Computed values

[r2SCAN+rVV10] a free-standing (001) film of 6 cation layers cut from polar orthorhombic (Pca21) ZrO2, polar axis c, 1×2 cell, with 3 × (F⁻ added on the positive face and O replaced by F on the negative face) per 53 Å² cell (remark: not checked against measurements): projection of the mid-slab polar displacement onto its bulk direction, normalized by the bulk magnitude = 165 %, magnitude of the cation off-centring relative to the anions, parallel to the surface, at the centre of the film = 0.041 Å, relative cation–anion displacement at the centre of the film (positive for cations shifted towards the positive surface) = 0.475 Å
[r2SCAN+rVV10] freestanding (001)-oriented HfO2 thin film 6 cation layers thick, cut from the ferroelectric orthorhombic Pca2_1 phase, polar axis: c, cell area: 26 Å², positive face: N replaces O, negative face: H⁺ added, 1 of each per cell (remark: not checked against measurements): projection of the mid-slab polar displacement onto its bulk direction, normalized by the bulk magnitude = 110 %, magnitude of the cation off-centring relative to the anions, parallel to the surface, at the centre of the film = 0.013 Å, relative cation–anion displacement at the centre of the film (positive for cations shifted towards the positive surface) = 0.317 Å
[r2SCAN+rVV10] freestanding (001)-oriented Hf0.5Zr0.5O2 thin film 6 cation layers thick, cut from the ferroelectric orthorhombic Pca2_1 phase, polar axis c, Hf and Zr in alternate planes, with 1 × (O replaced by N on the positive face and H⁺ added on the negative face) per 26 Å² cell (remark: not checked against measurements): projection of the mid-slab polar displacement onto its bulk direction, normalized by the bulk magnitude = 108 %, magnitude of the cation off-centring relative to the anions, parallel to the surface, at the centre of the film = 0.010 Å, relative cation–anion displacement at the centre of the film (positive for cations shifted towards the positive surface) = 0.312 Å